compound; symmetry; method; ρ [g/cm³]; formation energy with respect to competing phases [meV per atom]; cohesive energy of the solid [eV atom⁻¹]; N(E_F) [per eV per atom]
Na2HgSn; Cmcm; r2SCAN+rVV10; 5.48; 35; 1.87; 0.17